{"formula": "zinc-blende BeS", "sg": "F-43m", "xc": "revTPSS", "volume per atom [A^3/atom]": 14.5}
{"formula": "zinc blende AlP", "xc": "LDA", "volume per atom [A^3/atom]": 20.0}